Calculations on a Ga atom (with a share of the trapped electrons; neighbours O at 1.86, 1.89 and 1.91 Å; nearest metal Ga at 2.57 Å; 1.57 Å from the defect) at an O vacancy (charge 0; the missing O was bonded to 2 Ga and 1 Zn; nearest metals Ga at 1.4 Å, Ga at 1.6 Å, Zn at 2.2 Å, Ga at 3.3 Å and In at 3.3 Å) in low-density a-InGaZnO4 (ρ = 5.24 g/cm³) with LAK on r²SCAN geometries (remark: such values missed their lab check; a learned potential made the glass; the sign means little, as η is near 1) yield a quadrupole coupling C_Q of ⁷¹Ga of -19.2 MHz and a field-gradient asymmetry η of 0.87.